| crystal | space group | case | theory | lowest zone-centre optic mode frequency (negative when imaginary) [cm^-1] |
|---|---|---|---|---|
| tetragonal BiPOS2 | #129 | - | BEEF-vdW | -402.5 |
| tetragonal PtRu | #123 | [001]–[100] shear strain: +3.38% | r²SCAN | 146.9 |